PET-OMAD-S (machine-learned potential) run on Pb2Sn2SeSTe2 (space group Pmm2) (remark: doubtful: the cell and its end members may not have kept one structure) finished: PbSnSeTe–PbSnSTe mixing energy (Pmm2 endmembers as reference) = 5.975 meV atom⁻¹